Computed values

1. Sc3PtZn3Si2 (space group P-62m): HSE06 (remark: doubtful: it includes the strain energy of another functional's geometry) formation energy -0.84 eV per atom